Simulation summary

Crystal, System, Theory, Remark, ⟨τph-def⁻¹⟩ at 2 THz [ns⁻¹], ⟨τph-def⁻¹⟩ at 3 THz [ns⁻¹], ⟨τph-def⁻¹⟩ at 4 THz [ns⁻¹], ⟨τph-def⁻¹⟩ at 6 THz [ns⁻¹], ⟨τph-def⁻¹⟩ at 8 THz [ns⁻¹], ⟨τph-def⁻¹⟩ at 12 THz [ns⁻¹]
4H-SiC, "vacancy on the C sublattice, 4H polytype, C(h) site, q = +2, no phonon-carrier scattering, defect concentration 1×10²⁰ cm⁻³", HSE06 (partly with r2SCAN force constants) + T-matrix and Boltzmann transport, "the same calculation in r2SCAN missed its lab check on dopants that give free carriers; the defect's scattering is probably a little low; from a small supercell, whose images affect the defect strongly; a lower structure may have been missed; this charge state may not be the stable one", 0.54, 3.7, 22, 290, 100, 99